| Compound | Symmetry | System | Functional | Result |
|---|---|---|---|---|
| VAsF | Cmmm | - | PBEsol | formation energy -1.15 eV per atom |
| TiTa3NbC5 | Imm2 | uniaxial [001] strain of +1.5% | PBE | density of states within about 0.2 eV of the Fermi level 0.316 states/eV per atom; energy relative to the unstrained cell 3.624 meV/atom; uniaxial stress, positive in tension 7.074 GPa |